First-principles data

## the gas-phase dissociative ionization e⁻ + C6F6 → C6F5 + F⁺ + 2 e⁻, parent molecule: hexafluorobenzene
ωB97M-V//ωB97X-D3(BJ) results
0 K thermochemical threshold energy: 22.73 eV

## the gas-phase dissociative electron attachment e⁻ + BMe2(O2CH) → BMe(O2CH)⁻ + CH3
B2GP-PLYP-D3(BJ)//ωB97X-D3(BJ) results
remark: not checked against measurements
0 K thermochemical threshold energy: 2.75 eV

## gas-phase dissociative ionization e⁻ + BMe2(OEt) → BMe2 + OEt⁺ (rearranged) + 2 e⁻
B2GP-PLYP-D3(BJ)//ωB97X-D3(BJ) results
remark: not checked against measurements
0 K thermochemical threshold energy: 12.08 eV

## gas-phase dissociative electron attachment e⁻ + Si(SiMe3)F2 → Si(SiMe3)F⁻ + F
r²SCAN-D4//ωB97X-D3(BJ) results
remark: not checked against measurements
0 K thermochemical threshold energy: 4.52 eV